Calculated properties

With r2SCAN + spin-orbit coupling, we obtain for K3Fe2Cl9 (P-3m1) an orbital magnetic moment of iron with spins along c of 0.031 Bohr magnetons and a Fe orbital moment for magnetization along the a axis of 0.029 Bohr magnetons. Calculations on an oxygen divacancy (VO–VO) in alpha-quartz GeO2 with HSE06 hybrid DFT (remark: v_O–v_O(+4) may not be converged; shallow levels aren't counted) yield an upper limit of the stable charge-state range of 4 e. Calculations on Ag3AuTe2 (P-1, No. 2) with r2SCAN+rVV10 yield a main component Vzz of the EFG tensor at Au of -25.1 ×10²¹ V/m², a η of the EFG at Au of 0.51, a magnitude of the Au quadrupole coupling constant of 332 MHz and a frequency of the uppermost Au NQR line of 173 MHz. Calculations on monolayer Bi2Se3 on Ag(111) with r2SCAN+rVV10 yield a VL shift on addition of the two-dimensional layer of 0.027 eV. Calculations on C16H6O10Ti2 (I4_122, No. 98) (at T = 300 K) with r2SCAN+rVV10 yield a percent 4-phonon contribution to τ⁻¹ of heat-carrying phonons of 10 and a coherence contribution to lattice thermal conductivity in percent of 32. With r2SCAN+rVV10, we obtain for Cu2VS4 (P-42m, No. 111) an enthalpy of formation of -0.59 eV/atom. Calculations on Fe3Ni4Al (I4/mmm, No. 139) with r2SCAN + spin-orbit coupling yield a MAE per unit volume of -0.58 MJ/m³ and a magnetocrystalline energy of -0.047 meV per magnetic atom. With r2SCAN meta-GGA, we obtain for recoil-free γ-ray resonance absorption by iridium-193 in NbV5Ir2 (P-4m2, No. 115) a nuclear quadrupole splitting of Ir of 0.12 mm/s, a main component Vzz of the EFG tensor at Ir of 0.71 ×10²¹ V/m² and a η of the EFG at Ir of 0.97. With r2SCAN+rVV10, we obtain for recoil-free γ-ray resonance absorption by gold-197 in Cs2LiAuCl6 (I4/mmm, No. 139) a nuclear quadrupole splitting of Au of -1.38 mm/s, a main component Vzz of the EFG tensor at Au of -13.0 ×10²¹ V/m² and a η of the EFG at Au of 0.00. With r2SCAN with HSE06 band edges, we obtain for a niobium atom occupying a tungsten lattice site (NbW) in Ba2CaWO6 (I4/m, No. 87) (optimal growth conditions for forming the defect) (remark: further charges may be stable) a formation energy (charge -1, Fermi level at VBM) of 2.02 eV. With HSE06 + spin-orbit coupling, we obtain for electron carriers in AgBSe2 (I-42d, No. 122) a S (300 K, doping 1e+18 cm⁻³) of -368 uV/K, a S (300 K, doping 1e+19 cm⁻³) of -184 uV/K and a S (300 K, doping 1e+20 cm⁻³) of -66 uV/K. With r2SCAN meta-GGA, we obtain for the 197Au Mössbauer spectrum of CuAu2F8 (P21/c) a nuclear quadrupole splitting of Au of -2.92 mm/s, a main component Vzz of the EFG tensor at Au of -27.5 ×10²¹ V/m² and a η of the EFG at Au of 0.12.